Simulation summary

| Compound | Symmetry | Case | Theory | Remark | Volume [Å3/atom] |
|---|---|---|---|---|---|
| Sr2Rh3Pt | R-3m | at 2.5 GPa | GGA-PBEsol | - | 18.5 |
| ReFeGe | P63/mmc | - | r²SCAN | - | 13.4 |
| NbTaN₂ | P-3m1, #164 | (11-20) plane strained biaxially by +1.5% | r2SCAN+rVV10 | - | 11.0 |
| RuCo4Ni3 | Pmm2 | - | r²SCAN | doubtful | 11.2 |
| Co₂Y₂LaB₂O₃ | I4/mmm, #139 | - | PET-OMat-S (machine-learned potential) | - | 12.6 |
| Ru2P2SeS | P-1 | P-1 order with 64% unlike pairs | GGA-PBEsol | - | 15.4 |
| Sn2Si2CGe3 | Cmm2 | - | PET-OMAD-S (machine-learned potential) | - | 21.1 |
| MoHfN₂ | P-6m2, #187 | (10-10) plane strained biaxially by -0.75% | r²SCAN | - | 11.0 |
| Ti5Ir7 | P-3m1 | - | SevenNet-l3i5 (machine-learned potential) | - | 15.9 |
| Ag₃Ta₅ | C2/m, #12 | (010) plane strained biaxially by -0.8% | EAM (force field) | - | 18.1 |
| manganese tribromide | R-3, #148 | ISPIN = 1 | rev-vdW-DF2 | - | 24.2 |
| BaCaMg4Sb4 | Cmme | - | r²SCAN | - | 29.6 |